{"formula": "amorphous oxide with a metal composition of In:Ga:Zn = 10:1:1", "case": "In atom (bonded to 5 O and 1 H; to 5 O without the defect; 1.98 Å from the defect) at interstitial H (charge -1; as H on metal; nearest metals In at 1.9 Å, In at 2.0 Å, Ga at 2.8 Å, Ga at 3.0 Å and In at 3.1 Å)", "xc": "LAK on r²SCAN geometries", "remark": "such values missed their lab check, which had only other elements; a learned potential made the glass; usually not the lowest form at this charge", "¹¹⁵In nuclear quadrupole coupling constant (C_Q) [MHz]": 169}